First-principles data

- Li2LaYS4 (I-4m2): DFT-r2SCAN hole effective mass mh* harmonically averaged over directions 1.075 m₀, median ħω of optical transitions 6.315 eV
- Rb2MgF2I2 (I4/mmm): OFR2 (remark: doubtful) hole effective mass mh* harmonically averaged over directions 0.960 m₀